r2SCAN predicts that the (102) surface of Mn3Co4Al (I4/mmm) has a surface energy per unit area of 2.63 J/m2. r2SCAN predicts that monoclinic Ag₁₆Be₇NiGe₈S₃₂ (C2) (remark: the magnetic order is undecided) has a largest atomic magnetic moment of 1.34 Bohr magnetons, a saturation magnetization of 0.02 T and an E(lowest non-FM order) − E(FM) of -1 meV per magnetic atom. r²SCAN+rVV10 predicts that tetragonal NaMg₄P₃ (P4/mmm) has a net magnetic moment μ of 0.00 Bohr magnetons per atom. r2SCAN predicts that trigonal MgAs₂O₆(10-11) (P-31m) has a surface energy per unit area of 1.05 J/m2. RPBE predicts that tetragonal NbPd₆Al (P4/mmm) (remark: −0.04 eV on another face) has a DFT-RPBE adsorption energy E_ads of H of -0.52 eV. r²SCAN+rVV10 predicts that alpha-La₂S₃ has a density of 4.98 g/cm^3, a ΔE vs. competing phases of -77 meV/atom and an energy of cohesion of 6.08 eV/atom. When it is measured, the density is 4.9 g/cm³ (α, pycnometry). When La2S3 (phase not stated) is measured, the cohesive energy is 6.04 eV per atom (heats of formation). the study of a defect (r²SCAN, against HSE06's band edges) predicts that Naᵢ in hexagonal YTa₇O₁₉ (P-6c2) has an energy of formation of the defect with the Fermi energy at the gap centre, in the growth limit that favours it of -1.16 eV and a formation energy of the interstitial with the Fermi level at midgap, referenced to the pure element of -2.89 eV. the study of adsorption in HSE06 (starting from r²SCAN+rVV10's structures) gives rhombohedral HfNCl(0001) (R-3m) a H adsorption energy (HSE06) of 2.28 eV. r²SCAN+rVV10, with faces that a learned potential relaxed and DFT didn't predicts that tetragonal Cu₂MgSnTe₄ (I-42m) (face: (0 0 1)) has a formation energy of a 5 nm nanoparticle from MLIP-relaxed slabs (no DFT relaxation) of -0.241 eV/atom. r2SCAN predicts that orthorhombic MoO₃ has an ion-clamped dielectric constant of 4.96. In experiments on MoO3 (Pnma), the electronic permittivity is 5.31. r2SCAN gives orthorhombic Sr₂Sn (Pnma) an E_form of -0.75 eV/atom. r2SCAN predicts that Ruddlesden-Popper Rb₂SrNb₂O₇ has a rigidity modulus of 47 GPa and a modulus of elasticity of 120 GPa. HSE06 predicts that Ra8Ga8O19 (C2/m) has a theoretical electronic band gap of 2.40 eV. r2SCAN gives tetragonal VZn₂(109) (I4/mmm) a WF of 4.35 eV. r²SCAN+rVV10 predicts that rhombohedral N₃S₃F₃(01-12) (R-3) has a surface energy per unit area of 0.07 J/m2. r2SCAN gives triclinic NaBi₅O₈ (P-1) a rigidity modulus of 16 GPa and a modulus of elasticity of 40 GPa.